DFT results

r²SCAN gives vacancy-mediated migration of silver in orthorhombic titanium monosilicide (Pnma, #62) (Si-site substitution plus Si vacancy, b < c < a cell convention, element-rich limits at the elemental phases or spontaneous vacancy onset, ignoring other compounds) (remark: this method missed its lab check; an upper bound; diffusion in real samples may be far faster) a Q with thermal equilibrium vacancies (Ti-rich limit) of 4.22 eV and a Q with thermal equilibrium vacancies (Si-rich limit) of 5.83 eV.
r²SCAN gives vacancy-mediated migration of osmium in cubic ScAl (Pm-3m, #221) (Os_Sc + V_Sc start, lowest-energy pair with Os on the Al site, rich limits from the elemental phases or spontaneous vacancy formation, competing phases ignored) (remark: this method missed its lab check; diffusion in real samples may be far faster) a Q with thermal equilibrium vacancies (Sc-rich limit) of 2.42 eV and a Q with thermal equilibrium vacancies (Al-rich limit) of 1.43 eV.
RPBE on r2SCAN geometries gives vacancy-mediated migration of hafnium in trigonal diniobium nitride (P-31m, #162) (Nb-site species + V_Nb pair, chemical-potential range cut off by elemental precipitation or spontaneous vacancies, stability against other compounds not imposed) (remark: the same calculation in r2SCAN missed its lab check; diffusion in real samples may be far faster) a Q with thermal equilibrium vacancies (Nb-rich limit) of 5.64 eV and a Q with thermal equilibrium vacancies (N-rich limit) of 4.43 eV.
r²SCAN predicts that vacancy-mediated migration of hafnium in hexagonal titanium diboride (P6/mmm, #191) (Ti-site species + V_Ti pair, chemical-potential range cut off by elemental precipitation or spontaneous vacancies, stability against other compounds not imposed) (remark: this method missed its lab check; may not be converged with the cell's size; diffusion in real samples may be far faster) has a Q with thermal equilibrium vacancies (Ti-rich limit) of 11.80 eV and a Q with thermal equilibrium vacancies (B-rich limit) of 8.43 eV.
RPBE on r2SCAN geometries gives vacancy-mediated migration of tantalum in cubic ruthenium monosilicide (Pm-3m, #221) (Si-site species + V_Si pair, chemical-potential range cut off by elemental precipitation or spontaneous vacancies, stability against other compounds not imposed) (remark: the same calculation in r2SCAN missed its lab check; may not be converged with the cell's size; diffusion in real samples may be far faster) a Q with thermal equilibrium vacancies (Ru-rich limit) of 3.75 eV and a Q with thermal equilibrium vacancies (Si-rich limit) of 4.22 eV.